Calculated properties

When Th$_{12}$PdCs$_{24}$Se$_{35}$ [Cm, monoclinic] is calculated with HSEsol, the calculated band gap is 2.16 eV. We ran DD-r2SCANH with spin-orbit coupling on Ga$_{2}$Cd$_{2}$Te$_{5}$ [C2, monoclinic] and found that its calculated band gap is 1.69 eV.